MnFeCo [No. 107], applied [100]–[001] shear of +2.25% by MACE-MPA-0 (machine-learned potential) → energy difference ΔE with respect to the unstrained lattice 2.242 meV per atom, shear component of the stress tensor 2.850 GPa